DFT results

DFT (PBEsol) predicts that interstitial O at the Si-terminated CoSi<sub>2</sub>(111)/N-terminated WC-type TaN(0001) coincidence interface (1 solute per 0.86 nm², 7:12 surface unit cell match, twist angle 10.9°, TaN strain -2.2% and -2.2%) (remark: not checked against measurements; an idealized interface, with no sites tried inside the TaN; a lower structure may exist; the clean interface may be only metastable) has a ΔE<sub>seg</sub> for the preferred segregation site, vs an interstitial site in bulk CoSi<sub>2</sub> (<0 = bound) of -1.78 eV.